Within r²SCAN, the CaPtAl2 (11-20) surface (#160) (t_film = 6.5 Å) is found to have a mean distance to the nearest neighbour of 2.603 Å, a distance between the film's outermost nuclei of 5.125 Å and a shortest distance between two atoms of 2.482 Å.

Within PET-MAD-S 1.6 (machine-learned potential), a substitutional Au impurity at the Zn site (AuZn) (next to 5 Ir, 1 Sr and 4 Zn) in SrIr5Zn7 (#5) (on 1 of 14 sublattice sites) is found to have a substitution energy of 0.45 eV.

Within r²SCAN, the TiVC (11-20) surface (#160) (t_film = 6.0 Å) is found to have a calculated band gap of 0.00 eV.

A thin (110)-oriented layer of MnBiO4 (roughly 8 angstroms thick, using the ordered phase's crystallographic axes, outermost oxygen atoms replaced by selenium) was studied in r²SCAN, where its density of states within about 0.2 eV of the Fermi level equals 0.296 states/eV per atom, its spin polarisation near the Fermi level equals 97.41 % and its largest spin moment on one atom equals 3.481 μB.

Within GGA-PBEsol, Be3HgZn2Te6 (Cm) is found to have a volume of 25.9 Å³/atom.

the CsRb4F5 (0 1 0) surface (#12) (t_film = 6.0 Å) was studied in r²SCAN, where its calculated band gap equals 4.88 eV.

BaCa3Ge2 (Pmc21) was studied in SevenNet-l3i5 (machine-learned potential), where its formation energy equals -0.61 eV/atom.

the SrCa2Te3 (0 1 0) surface (#71) (t_film = 6.4 Å) was studied in r²SCAN, where its surface energy equals 0.32 J/m2.